Computed values

1. GaInK₂Cl₆ [Fm-3m, no. 225], using the K₂AuGaCl₆ cell parameters: DFT-PBEsol (remark: doubtful: the gap is so narrow that the bands may be crossed or inverted) calculated lowest direct band-gap energy E_dir 1.006 eV
2. VTaS₅ [P2₁/m, no. 11]: DFT-r2SCAN volume per atom 27 Å³ per atom
3. Ge2V2Te5 [P-3m1]: DFT-PBE (remark: doubtful) DOS near E_F (about ±0.2 eV) 0.796 states/eV per atom
4. AlGaNAs [P3m1, no. 156]: rev-vdW-DF2 DOS near E_F (about ±0.2 eV) 0.145 states/eV per atom
5. MnCd₂S₂Se [P3m1, no. 156]: DFT (LDA) (remark: not the ground state) net magnetic moment μ 0.8 μ_B/atom
6. PdSr [Cmcm, no. 63]: DFT-PBE mean magnitude of the group velocity on the Fermi surface 3.537 10⁵ m/s
7. RbLiTa2O6 [P4/mmm]: DFT-PBE (remark: doubtful: it includes the strain energy of another functional's geometry) heat of formation -2.6 eV/atom
8. tetragonal barium titanate [P4mm, no. 99], biaxial ε_∥ = +3%, (110) plane: DFT-HSE06 calculated lowest direct band-gap energy E_dir 3.619 eV; vs observed: unstrained BaTiO3 (tetragonal, P4mm): smallest direct gap 3.13 eV (single crystal, 298 K, from k^2 extrapolation, optical absorption edge)